Calculated properties

monoclinic HfO2 in No. 14, Ta(Hf)-Lu(Hf) pair, charge -1, spin 1/2, about C1 symmetry, nucleus: Lu with 7 O at 2.15 to 2.35 Å, part of the defect, 3.3 Å from the atom with the most spin by DD-PBE0 on HSE06 geometries => atomic spin population (Voronoi partitioning) 0.001 electrons
diamond cubic Si in Fd-3m, In on Si's site next to interstitial Ni, charge 0, spin 1/2, about Cs symmetry, nucleus: Si with 3 Si at 2.33 to 2.35 Å, 1 Ni at 2.35 Å and 1 In at 2.68 Å, 2.35 Å from the atom with the most spin, mean of 2 alike by DD-PBE0 on HSE06 geometries => atomic spin population (Voronoi partitioning) 0.101 electrons
C in No. 227, Ag(C), charge +2, spin 1/2, about C3v symmetry, nucleus: Ag with 12 C at 1.89 to 2.56 Å, part of the defect, 1.89 Å from the atom with the most spin by DD-PBE0 on HSE06 geometries => atomic spin population (Voronoi partitioning) 0.136 electrons
4H-SiC in P63mc, Be on Si's site next to P on C's site, 4H polytype, charge 0, spin 1/2, on the hexagonal site of Si and the quasi-cubic site of C, about C1 symmetry, nucleus: Si with 4 C at 1.86 to 1.90 Å, 4.56 Å from the atom with the most spin by PBEsol on HSE06 geometries => atomic spin population (Voronoi partitioning) 0.014 electrons
HfO4Zr in No. 7, N(O)-Al(Zr) pair, polar orthorhombic phase, Hf and Zr in alternate (001) planes, charge -1, spin 1/2, on the O site with 1 Hf and 2 Zr at a mean 2.11 Å, about C1 symmetry, nucleus: Hf with 6 O at 2.02 to 2.32 Å and 1 N at 2.22 Å, 2.22 Å from the atom with the most spin by r2SCAN on HSE06 geometries => atomic spin population (Voronoi partitioning) -0.005 electrons